Simulation summary

Calculations on Sc substituting for Al at the asymmetric 35.4° grain boundary (1 -4 1)/(-11 -4 5) (Σ27) in L12 Al3Sc (lowest-energy configuration found, 1.88 antisites/nm²) with PBEsol (remark: not checked against measurements) yield a segregation energy from a substitutional site in bulk Al3Sc (negative if bound) (mean per antisite atom) of -1.26 eV.